According to RPBE//rev-vdW-DF2, the reaction SiH3Cl* → SiH3* + Cl* on Si-terminated CoSi2(111) precovered with 3.4 acac per nm² (1.49 nm² cell, acac: acetylacetonate) (remark: the layer has a lower arrangement that the search missed; the surface itself rearranges; the layer rearranges into a higher form than its reference, and a lower one may exist; only an estimate, as no saddle converged) has an E_a,app (from the gas-phase reactant) of 1.68 eV. At the rev-vdW-DF2 level, H abstraction from adsorbed AlH2Cp, giving adsorbed AlHCp and adsorbed H, on Al/Ru-terminated RuAl(110) (remark: this method missed its lab check; the top lies below the separated reactants or products) shows an E_a,app (from the gas-phase reactant) of -4.29 eV. At the r2SCAN+rVV10//rev-vdW-DF2 level, the step Ru(acac)2(CO)2* → Ru(acac)(CO)2* + acac* on an Ru(0001) slab carrying 3.8 preadsorbed NH per nm² (1.59 nm² cell, acac: acetylacetonate) (remark: the same calculation in rev-vdW-DF2 missed its lab check on clean surfaces' barriers; any barrier to entering the layer is left out; DFT didn't follow the whole path) shows an E_a,app (from the gas-phase reactant) of -2.12 eV. At the r2SCAN+rVV10//rev-vdW-DF2 level, SiH3OC(CH3)(CHC(CH3)(O))* → acac* + SiH3* on Ir(100) (acac: acetylacetonate) (remark: the same calculation in rev-vdW-DF2 missed its lab check; the path may rise further; it probably has a faster way to split; only an estimate, as no saddle converged; a reactant or product has no intact minimum; further bonds break past the saddle) shows an E_a,app (from the gas-phase reactant) of -2.51 eV. According to rev-vdW-DF2, the reaction CH3CH2OH* → CH2CH2OH* + H* on Rh(111) precovered with 1.3 hfac per nm² (1.57 nm² cell, hfac: hexafluoroacetylacetonate) (remark: this method missed its lab check on clean surfaces' barriers; any barrier to entering the layer is left out) has an E_a,app (from the gas-phase reactant) of -0.55 eV. At the RPBE//rev-vdW-DF2 level, SiH3N(CH3)2* → N(CH3)2* + SiH3* on Nb-precovered, Si-terminated NbSi2(10-12) (16.9 Nb/nm²) (1.53 nm² cell) (remark: the surface itself rearranges; counts from the reactant's rearranged layer; the layer is metastable; only an estimate, as no saddle converged) shows an E_a,app (from the gas-phase reactant) of -1.66 eV. At the optB88-vdW//rev-vdW-DF2 level, MoH2Cp2* → MoH2(Cp)* + (Cp)* on Mo(110) at an O precoverage of 11.4 nm⁻² (1.75 nm² cell) (remark: the same calculation in rev-vdW-DF2 missed its lab check on clean surfaces' barriers; the layer has a lower arrangement that the search missed; the barrier may be far too high, as the path may not begin at the reactant's lowest pose; the saddle has no imaginary mode on a rigid slab; the layer rearranges into a higher form than its reference, and a lower one may exist) shows an E_a,app (from the gas-phase reactant) of -1.42 eV. According to rev-vdW-DF2, the elementary reaction SiH3N(CH3)2* → SiH2N(CH3)2* + H* on the Si-terminated (111) surface of C54-phase TiSi2 at a preadsorbed F coverage of 13.2 nm⁻² (1.36 nm² cell) (remark: this method missed its lab check on clean surfaces' barriers; the layer has a lower arrangement that the search missed; the barrier may be too high, as the path starts above the reactants' lowest state; the surface itself rearranges; counts from the reactant's rearranged layer; the top may be too high, as its layer is in a higher form than the reactant's; the search may have missed a lower arrangement of the layer; may include a further rebuilding of the surface; the layer is metastable; any barrier to entering the layer is left out) has an E_a,app (from the gas-phase reactant) of -0.37 eV. At the rev-vdW-DF2 level, H transfer to the surface (W(CH3)6* → W(CH2)(CH3)5* + H*) on the Si-terminated (112) slab of tetragonal WSi2 with a preadsorbed Cl layer of 6.4 atoms nm⁻² (1.24 nm² cell) (remark: this method missed its lab check on clean surfaces' barriers; the layer has a lower arrangement that the search missed; the surface itself rearranges; the layer rearranges into a higher form than its reference, and a lower one may exist; may include a further rebuilding of the surface; only an estimate, as no saddle converged) shows an E_a,app (from the gas-phase reactant) of 0.61 eV. At the RPBE//rev-vdW-DF2 level, the fragmentation SiBr3CH3(a) → SiBr3(a) + CH3(a) on (210)-oriented TiSi with silicon termination (axis convention b < c < a) (remark: only an estimate, as no saddle converged) shows an E_a,app (from the gas-phase reactant) of 1.43 eV. At the r2SCAN+rVV10//rev-vdW-DF2 level, the reaction Si2Cl6* → SiCl2SiCl3* + Cl* on Si-terminated Mo3Si(110) precovered with 3.0 CO per nm² (1.35 nm² cell) (remark: the same calculation in rev-vdW-DF2 missed its lab check on clean surfaces' barriers; any barrier to entering the layer is left out; DFT didn't follow the whole path) shows an E_a,app (from the gas-phase reactant) of -0.62 eV. At the RPBE//rev-vdW-DF2 level, Ta(CH3)3Cl2* dissociation into Ta(CH2)(CH3)2Cl2* and H* on Al-terminated Al3Ta(110) with 17.9 preadsorbed Ta atoms per nm² (1.4 nm² cell) shows an E_a,app (from the gas-phase reactant) of -3.25 eV.